{"formula": "ordered ScSe0.75S0.25", "sg": "R-3m, #166", "xc": "r2SCAN+rVV10", "formation energy [eV per atom]": -1.91}
{"formula": "HfNb2C2", "sg": "Immm, #71", "xc": "DFT-r2SCAN", "formation energy [eV per atom]": -0.74}
{"formula": "Cu4TiTe4", "sg": "I-42m, #121", "xc": "DFT-r2SCAN", "formation energy [eV per atom]": -0.35}
{"formula": "ScNi4P2", "sg": "P4_2/mnm, #136", "xc": "DFT-r2SCAN", "formation energy [eV per atom]": -0.86}
{"formula": "Er5Rh2O12", "sg": "C2/m", "xc": "DFT-r2SCAN", "formation energy [eV per atom]": -2.93}
{"formula": "PbY5Te4", "sg": "I4/m", "xc": "DFT-r2SCAN", "formation energy [eV per atom]": -1.42}
{"formula": "ilmenite-type ZnTiO3", "sg": "R-3", "xc": "HSE06+D3", "formation energy [eV per atom]": -2.55, "expt.": "formation enthalpy -309.1 kcal/mol (298 K)"}
{"formula": "MgAl2GeN4", "sg": "I-42m, #121", "xc": "DFT-HSE06", "formation energy [eV per atom]": -1.03}